Simulation summary

compound & symmetry & functional & remark & result \\
\hline
GeTeSe & P21/c & HSE06 & - & calculated direct gap Eg^dir 1.65 eV \\
Ba3P6O6N8 & P-3 & a fit to the RPA's screening (on r2SCAN's bands) & - & inverse screening length 1.41 Å⁻¹ \\
Cd3NpO6 & R-3 & r2SCAN & the magnetic order is undecided & net magnetization 0.00 μB per atom \\
Gd3Pd4Si4 & Immm & r2SCAN & - & net magnetization 0.00 μB per atom \\